Task: estimate the HISS result for the Se self-interstitial in zinc-blende ZnSe in F-43m (spin magnetic moments of 1 and 0 μB in charge states +1 and 0, respectively) (remark: from an extrapolated curve; such barriers missed their lab check, and real ones can be far lower).
Answer: classical capture barrier from the configuration-coordinate curves (hole capture at charge 0) 0.03 eV

Task: estimate the r2SCAN result for Sb on Si's site in Si2N2O in Cmc21 (net spin 0 μB at charge -1 and 1 μB at charge -2) (remark: one charge is never the lowest (negative U); the same atoms are lower as another defect; such barriers missed their lab check, and real ones can be far lower).
Answer: classical capture barrier from the configuration-coordinate curves (electron capture at charge -1) 0.27 eV, Marcus capture barrier (electron capture at charge -1) 0.17 eV and Marcus capture barrier (hole capture at charge -2) 2.00 eV